First-principles data

Compound, System, Functional, Remark, Transition level above valence band of amorphous In2O3 (0/-1) [eV]
O interstitial near the amorphous HfO2/amorphous In2O3 interface, "2.9 Å into the amorphous In2O3 from interface 2, bonded to 1 Hf + 2 In at charge +1, bonded to 4 In at charge -2", DFT-r2SCAN, one site in one model; one charge is only metastable; the glass itself may hold the carrier; the defect moves or rebonds away from this site; its depth differs with its charge; the same calculation in HSE06 missed its lab check, 1.76